HISS predicts that oxygen interstitial in melt-quenched amorphous InGaZnO4 (270 K/ps) (site hosting a peroxide (O₂²⁻) unit at defect charge 0, one O lying 1.91 and 1.98 Å from two Zn, the other 1.91 Å from Ga and 2.16 Å from Zn, electron chemical potential at the CBM, ½O2 reference state) (remark: a learned potential made the glass; not checked against measurements, and a related check on crystals missed; a single hole may be bound too weakly; one site in one model) has a defect formation energy, q = -1 of -0.66 eV.